First-principles data

PBEsol gives B2 MgAg [Pm-3m] (+3% biaxial strain in the (001) plane) (remark: doubtful: the k-mesh, or the interpolation on it, may be too coarse) a wavenumber of the lowest-lying optical phonon at the Brillouin zone centre (negative if imaginary) of 193.2 cm^-1, a basal-plane resistivity due to electron-phonon scattering at 300 K of 4.230 μΩ cm, a ρc (phonon-limited, 300 K) of 4.176 μΩ cm, an electron-phonon coupling strength λ of 0.256 and an electronic mean free path ℓ at 300 K of 23.12 nm. When unstrained MgAg (Pm-3m) is measured, the resistivity is 4.873 μΩ cm.